Computed values

Si-terminated RhSi(011) (MnP type) with subsurface interstitial H (axes b < a < c, the most weakly bound atom of an adsorbed layer of 10.1 H atoms/nm² (8 per cell), with the others left on the surface, most stable site 2.15 to 4.3 Å deep) was studied in rev-vdW-DF2, where its smallest of the three hydrogen vibration frequencies in the rigid-lattice approximation equals 756 1/cm, its vibrational wavenumber of H in the frozen host (intermediate mode of three) equals 881 1/cm and its frequency ν of the stiffest of the three localized H modes with the host held fixed equals 934 1/cm. the TS for inward diffusion of H at Sc-terminated ScSi(010) (axes c < a < b, the most weakly bound atom of an adsorbed layer of 10.3 H atoms/nm² (6 per cell), with the others left on the surface, between its most stable site up to 2.15 Å deep and that 2.15 to 4.3 Å deep) was studied in rev-vdW-DF2, where its lower frequency of the two H modes orthogonal to the reaction coordinate in a rigid host equals 1086 1/cm and its frequency ν of the stiffer of the two H vibrations perpendicular to the diffusion path, host held fixed equals 1590 1/cm.